First-principles data

Al<sub>2</sub>CuCo<sub>3</sub> in P4mm, tetragonal, neutral V<sub>Al</sub> (next to 4 Al, 6 Co and 4 Cu), simulation box of 24 atoms
functional: r²SCAN
D(E) averaged from about 0.4 eV below to about 0.4 eV above E<sub>F</sub>: 0.723 states/eV per atom
spin polarisation in the vicinity of the Fermi level: -49.23 %
maximum site-projected spin moment: 1.722 Bohr magnetons

VHf<sub>3</sub>Se<sub>6</sub>Te<sub>2</sub> in Pm, monoclinic, two-dimensional crystal, 2 ML
functional: rVV10
work function φ: 5.47 eV

Bi<sub>5</sub>Sb<sub>7</sub> in Cm, monoclinic, (010) surface plane, 19.9 Å thick layer
functional: GGA-PBEsol
surface energy per unit area: 0.46 J m⁻²

MoWSi<sub>4</sub>C<sub>6</sub> in P3m1, trigonal, B<sub>Si</sub> (site 1 of 4), 1-in-16 replacement
functional: r2SCAN+SOC
D(E) averaged from about 0.4 eV below to about 0.4 eV above E<sub>F</sub>: 0.281 states/eV per atom

Ir2NiO6 in P42/mnm
functional: GGA-PBEsol
D(E) averaged from about 0.4 eV below to about 0.4 eV above E<sub>F</sub>: 0.573 states/eV per atom
spin polarisation in the vicinity of the Fermi level: 17.43 %
Voigt–Reuss–Hill shear modulus: 89.39 GPa
Hill Young's modulus E<sub>H</sub>: 239.6 GPa
elastic constant C<sub>11</sub>: 287.7 GPa
elastic constant C<sub>12</sub>: 236.8 GPa

wurtzite-stannite ZnCu<sub>2</sub>SiSe<sub>4</sub>, Ge<sub>Cu</sub>, 1-in-8 replacement
functional: r²SCAN
substitution energy E<sub>sub</sub>: 2.48 eV

CoLa<sub>2</sub>MgC in P4/mmm, tetragonal, neutral V<sub>La</sub>, simulation box of 30 atoms
functional: GGA-PBEsol
D(E) averaged from about 0.4 eV below to about 0.4 eV above E<sub>F</sub>: 0.714 states/eV per atom

GaMg<sub>2</sub>Ge in P2<sub>1</sub>/m, monoclinic
functional: GGA-PBEsol
D(E) averaged from about 0.4 eV below to about 0.4 eV above E<sub>F</sub>: 0.269 states/eV per atom

V5Al in C2/m
functional: HSE12
D(E) averaged from about 0.4 eV below to about 0.4 eV above E<sub>F</sub>: 0.507 states/eV per atom

Al<sub>8</sub>Co<sub>2</sub>Fe in Immm, orthorhombic
functional: TM
remark: not the ground state
D(E) averaged from about 0.4 eV below to about 0.4 eV above E<sub>F</sub>: 0.276 states/eV per atom
spin polarisation in the vicinity of the Fermi level: 9.49 %
maximum site-projected spin moment: 0.999 Bohr magnetons

AgAuMg<sub>2</sub> in Fm-3m, cubic
functional: r²SCAN
D(E) averaged from about 0.4 eV below to about 0.4 eV above E<sub>F</sub>: 0.263 states/eV per atom

In<sub>2</sub>VZr<sub>3</sub>C<sub>2</sub> in P3m1, trigonal
functional: MACE-MPA-0 (machine-learned potential)
lowest zone-center optical phonon frequency (negative if imaginary): 57.69 cm^-1

YRh7 in Fm-3m, Pd substituting for Rh (next to 12 Rh), 1 in 28
functional: optB88-vdW
remark: doubtful: it includes the strain energy of another functional's geometry
substitution energy E<sub>sub</sub>: 0.26 eV

natrochalcite-type NaH<sub>3</sub>Co<sub>2</sub>Mo<sub>2</sub>O<sub>10</sub>, Ga<sub>Co</sub>, 1-in-4 replacement
functional: PBEsol+DMFT
max. long-lived d moment (PM state): 2.861 Bohr magnetons
largest unscreened (instantaneous) d-shell local moment: 2.890 Bohr magnetons

LaLu2AlO6 in Pmn21
functional: HISS
theoretical band gap: 6.11 eV

Fe<sub>5</sub>Pt<sub>4</sub>Mn in P4/m, tetragonal
functional: r²SCAN
remark: doubtful: it includes the strain energy of another functional's geometry
heat of formation: -0.28 eV atom⁻¹

Ti2Mo2CN3 in P3m1
functional: v2-sregTM
D(E) averaged from about 0.4 eV below to about 0.4 eV above E<sub>F</sub>: 0.416 states/eV per atom
spin polarisation in the vicinity of the Fermi level: 1.35 %
maximum site-projected spin moment: 0.241 Bohr magnetons

PtNbS<sub>3</sub>Se in Pm, monoclinic, neutral V<sub>S</sub> (site 3 of 3), 24-site supercell, all Δμ = 0 relative to the elemental phases
functional: rev-vdW-DF2
defect formation enthalpy ΔH<sub>f</sub>: 0.99 eV

CdSr<sub>2</sub>Sb<sub>2</sub> in Cmc2<sub>1</sub>, orthorhombic, (100) surface plane, 4.7 Å thick layer
functional: HISS
remark: doubtful: it includes the strain energy of another functional's geometry
surface energy per unit area: 0.69 J m⁻²

GaAg<sub>2</sub>Ba<sub>4</sub> in R-3m, rhombohedral, neutral V<sub>Ba</sub> (13-fold site), 28-site supercell, all Δμ = 0 relative to the elemental phases
functional: mBEEF
remark: doubtful: it includes the strain energy of another functional's geometry
defect formation enthalpy ΔH<sub>f</sub>: 1.58 eV

Ru<sub>2</sub>HfGe in Fm-3m, cubic, Al<sub>Ge</sub>, 1-in-8 replacement
functional: r²SCAN
a: 6.218 angstrom
average distance from the dopant site to its 8 nearest neighbors: 2.695 angstrom
relative change in volume per atom: 0.152 %

W<sub>6</sub>Ta<sub>5</sub>Ti in C2/m, monoclinic, neutral O<sub>i</sub>, simulation box of 24 atoms
functional: rSCAN
D(E) averaged from about 0.4 eV below to about 0.4 eV above E<sub>F</sub>: 0.642 states/eV per atom

In<sub>5</sub>AlZr<sub>12</sub>N<sub>6</sub> in P-62m, hexagonal
functional: GGA-PBEsol
D(E) averaged from about 0.4 eV below to about 0.4 eV above E<sub>F</sub>: 0.393 states/eV per atom
mixing energy relative to Zr<sub>2</sub>InN and Zr<sub>2</sub>AlN in the P63/mmc structure: 2.756 meV/atom

VMn3Se6 in R3, Ti substituting for Mn (site 2 of 3), 1 in 9
functional: GGA-PBEsol
remark: not the ground state; doubtful
a: 6.196 angstrom
c: 16.49 angstrom
average distance from the dopant site to its 6 nearest neighbors: 2.528 angstrom
relative change in volume per atom: 2.279 %

Zn<sub>2</sub>Au<sub>2</sub>Ba<sub>3</sub>P<sub>4</sub> in P-3m1, trigonal, neutral P<sub>Au</sub>, simulation box of 33 atoms
functional: r2SCAN+SOC
D(E) averaged from about 0.4 eV below to about 0.4 eV above E<sub>F</sub>: 0.169 states/eV per atom

La5ScZn4, (110) film, about 8 Å thick, with Cd for the outermost Zn
functional: GGA-PBEsol
work function φ: 3.42 eV

Ce2N2Se in P-3m1, (10-11) surface, 15.1 Å film
functional: HSE
IP: 2.94 eV

Nb<sub>3</sub>HfCa<sub>4</sub>N<sub>8</sub> in R-3m, rhombohedral
functional: vdW-DF3-opt1
D(E) averaged from about 0.4 eV below to about 0.4 eV above E<sub>F</sub>: 0.301 states/eV per atom

AuPdLaGe<sub>2</sub>, slab cut parallel to the (100) plane, thickness: approx. 9 Å, indexing: ordered cell, substitution: Cd for outermost Au
functional: GGA-PBEsol
work function φ: 4.17 eV

Mn in P6<sub>3</sub>/mmc, hexagonal, (0001) surface plane, 4.0 Å thick layer
functional: vdW-DF3-opt1
D(E) averaged from about 0.2 eV below to about 0.2 eV above E<sub>F</sub>: 1.324 states/eV per atom

FeNb<sub>2</sub> in I4/mmm, tetragonal, neutral Fe<sub>Nb</sub>, 27-atom supercell, Nb-rich conditions
functional: MACE-MPA-0 (machine-learned potential)
defect formation enthalpy ΔH<sub>f</sub>: 0.36 eV

AuPd<sub>3</sub>Sb<sub>8</sub> in R-3, rhombohedral, In<sub>Sb</sub> (next to 1 Au, 2 Pd and 1 Sb), 1-in-16 replacement
functional: GGA-PBEsol
D(E) averaged from about 0.4 eV below to about 0.4 eV above E<sub>F</sub>: 0.371 states/eV per atom